First-principles data

crystal & case & method & remark & ΔE$_{B}$(O 1s, initial state) with respect to the pristine-film O average [eV] & initial-state O 1s core-level binding energy shift relative to the same atom in the defect-free structure [eV] \\
\hline
amorphous-phase InGaZnO$_{4}$ & O atom (bonded to 1 In, 1 Ga and 1 Zn; to 1 In, 1 Ga and 2 Zn without the defect; 3.29 Å from the defect) at interstitial H (charge +1; as a hydroxyl; nearest metals Ga at 2.4 Å, Zn at 2.4 Å, Zn at 2.5 Å, Zn at 2.8 Å and Ga at 2.9 Å) & r2SCAN & not checked against measurements; a learned potential made the glass; without the cell's charged background, about 0.2 eV higher per unit of positive charge; with the core hole its sign may differ & 0.21 & -0.01 \\